Calculated properties

Within transition-state theory on r²SCAN+rVV10, a single O atom interacting with a perfect free-standing graphene monolayer (remark: not checked against measurements; bonds of the sheet break open; the atom probably desorbs more easily than it passes; rough, by a factor of ten or more; no tunnelling) is found to have a lg(k_cross/s⁻¹) for the barrier through the sheet (from the landing site, 25 °C) of -76.4, a log10 of the prefactor for crossing the barrier through the sheet in s⁻¹ (from where it lands, 25 °C) of 12.4, a lg(k_cross/s⁻¹) for the barrier through the sheet (from the landing site, 400 °C) of -26.6 and a log10 of the prefactor for crossing the barrier through the sheet in s⁻¹ (from where it lands, 400 °C) of 12.7.

Interstitial Si in ZrSi2 (Cmcm) was studied in RPBE + dilute-defect thermodynamics (remark: not checked against measurements), where its E_f,eff (low T, stoichiometric composition) equals 2.83 eV.

An In atom (neighbours O at 2.07, 2.08, 2.36, 2.39 and 2.39 Å; nearest metal Ga at 3.05 Å; 2.01 Å from the defect) at an O vacancy (charge +1; the missing O was bonded to 1 In and 2 Ga; nearest metals Ga at 1.7 Å, In at 2.0 Å, Ga at 2.4 Å, Zn at 2.7 Å and Ga at 3.6 Å) in amorphous InGaZnO_x (In/Ga/Zn molar ratio 1/2/1) was studied in HSE06 on r²SCAN geometries (remark: a learned potential made the glass; this form is never the stable one in HSE06), where its s-orbital spin population in the atom's PAW sphere equals 0.047 electrons, its α minus β p-electron population in the atom's PAW sphere equals 0.042 electrons and its d-projected spin population within the atomic PAW sphere equals 0.011 electrons.

An O atom (neighbours Zn at 1.90 Å (which has 4 O), Zn at 1.97 Å (5 O), In at 2.11 Å (6 O), Zn at 2.26 Å (5 O)) in am-InGaZnO4 (defect-free, quenched sample 3) was studied in r²SCAN (remark: not checked against measurements; a learned potential made the glass), where its O 1s binding energy shift in the initial-state approximation, relative to the O mean in the pristine film equals -0.65 eV.

An In atom (bonded to 5 O; 3.83 Å from the defect) at an O vacancy (charge +2; the missing O was bonded to 3 In and 1 Zn; nearest metals In at 2.4 Å, In at 2.5 Å, In at 2.6 Å, Zn at 2.8 Å and In at 3.5 Å) in amorphous InGaZnO_x (In/Ga/Zn molar ratio 3/1/2) was studied in HSE06 on r²SCAN geometries (remark: such values missed their lab check, which had only other elements; a learned potential made the glass), where its indium-115 quadrupolar coupling C_Q equals -375 MHz.

SiMe4 adsorbed on bare CoSi2(111), ending in a Si-Co-Si trilayer (coverage 0.91 per nm², intact) was studied in r²SCAN+rVV10, where its E_def(surface) equals 0.00 eV, its ΔE_def of the adsorbate equals 0.00 eV, its adsorbate-surface interaction energy E_int at the adsorbed geometry equals -0.38 eV and its ΔEc,nl on adsorption (nonlocal dispersion term) equals -0.30 eV.

Within HSE06, P42/nmc Hf0.5Zr0.5O2 containing 12.5 cation% W and compensating cation vacancies on 6.25% of the cation sites (stress-free, one quasi-random Zr14Hf12W4O64 cell) (remark: not checked against measurements; the tetragonal cell is distorted, and is tetragonal only on average) is found to have a pseudocubic short-axis length of 5.081 Å, a pseudocubic lattice parameter bpc, with apc ≤ bpc ≤ cpc of 5.140 Å and a maximum pseudocubic lattice parameter of 5.144 Å.

one adsorbed Rh atom at an A-type step (square microfacet) of Rh(111) with an alternating Rh–Sb step edge was studied in transition-state theory on RPBE with PBEsol's prefactor (remark: the same calculation in r2SCAN+rVV10 missed its lab check on barriers; the adatom is metastable, as it's lower once it enters or rearranges the surface; the added element's arrangement is assumed), where its step-edge diffusion hop rate per path along the lower side of the step at 25 °C equals 790 s⁻¹, its step-edge diffusion hop rate per path along the lower side of the step at 100 °C equals 71000 s⁻¹, its step-edge diffusion hop rate per path along the lower side of the step at 250 °C equals 1.2e+07 s⁻¹ and its step-edge diffusion hop rate per path along the lower side of the step at 400 °C equals 2.1e+08 s⁻¹.

Within HSE06, Pd2As (Cmc21) (r2SCAN structure, axes a < c < b) is found to have a vF (Fermi-surface average) of 5.46 ×10⁵ m/s.

an N dangling bond (backed by three Ga) near the interface of Si3N4 on the polar faces of GaN (1.0 Å into the GaN from interface 2, the N face, (000-1), of GaN against Si3N4, total charge +1, reaction: N-H + H on an anion → bare N + H2) was studied in HISS (remark: one path at one site in one model; the bonds that change differ from those named; the H2 is bound to the site; the path dips below its start; a lower spin state wasn't relaxed; not checked against measurements), where its energy of the reaction's starting state measured from an isolated uncharged dangling bond, H2 in vacuum and a hole at the GaN valence-band top equals -5.82 eV.

Al_i migration in tetragonal Ta4N3 (I4/mmm) (an ordered alloy) was studied in RPBE on r²SCAN geometries (remark: not checked against measurements), where its Em in the (001) plane equals 2.89 eV, its Em (3D), upper bound equals 3.92 eV and its E_sol of Al at the highest saddle point (μ_Al = E_bulk) equals 8.54 eV.

a free-standing rutile (P42/mnm) SnO2(110) slab with 8 cation layers (bare) was studied in r²SCAN+rVV10 (remark: not checked against measurements), where its surface stress along the 3.20 Å cell edge (tensile positive) equals 3.13 N/m, its surface stress component perpendicular to the 3.20 Å axis (positive in tension) equals -0.88 N/m and its absolute shear surface stress along the 3.20 Å lattice vector equals 0.00 N/m.